Crystal & Case & Functional & Remark & Result \\
\hline
substrate-free HfO2 film 2 cation layers thick, cut parallel to the (001) plane of the monoclinic P21/c crystal & adsorbate density 2 H2O/26 Å² on each face & r²SCAN+rVV10 & this method missed its lab check & γ_surf (mean of both faces, relative to the crystal and free H2O at 0 K) 0.0 J/m2; binding energy per adsorbed H2O relative to the pristine film (negative for favorable binding) -1.885 eV \\
substrate-free Hf0.5Zr0.5O2 film 7 cation layers thick, cut parallel to the (001) plane of the tetragonal P42/nmc crystal & pristine surface, alternating planes of hafnium and zirconium, indexed using lattice parameters 3.6, 3.6 and 5.2 Å & PBEsol on r²SCAN+rVV10 geometries & not checked against measurements & γ_surf (mean of both faces) 1.4 J/m2; excess energy over the monoclinic bulk crystal (space group P21/c) 425.0 meV per cation; E(parent bulk) − E(monoclinic P21/c bulk) 106.7 meV per cation; magnitude of the vacuum potential step across the slab 0.01 eV \\
unsupported 3-cation-layer ZrO2 (210) slab cleaved from the antipolar Pbca phase & indexed with a = 10.1 Å, b = 5.3 Å, c = 5.1 Å, no adsorbates & one-shot HSE06 on r²SCAN+rVV10 orbitals and geometries & not checked against measurements; it may have no barrier to the lower form; only metastable & γ_surf (mean of both faces) 1.7 J/m2; excess energy over the monoclinic bulk crystal (space group P21/c) 1354.9 meV per cation \\